Computed values

formula, system, functional, remark, "surface density that minimises the energy per adsorbed molecule (1.99, 2.39 and 2.98 compared) [molecules/nm²]"
unpassivated (10-10) face of wurtzite ZnO, "ordered monolayer of the amine C10H6F17N (R-NH2 → RNH2*, R = 1H,1H,2H,2H-perfluorodecyl)", r2SCAN+rVV10 on rev-vdW-DF2 geometries, this kind of calculation missed its lab check, 2.39